First-principles data

Calculations on a Zn atom (neighbours O at 1.94, 2.02, 2.05, 2.15 and 2.19 Å; nearest metal Ga at 2.75 Å) in InGaZnO₄ (amorphous, quench rate = 270 K/ps) (pristine, quenched model 8) with r²SCAN ΔSCF (remark: not checked against measurements; a learned potential made the glass) yield a Zn 2p core-level binding energy shift relative to the Zn average in the defect-free film of -0.24 eV.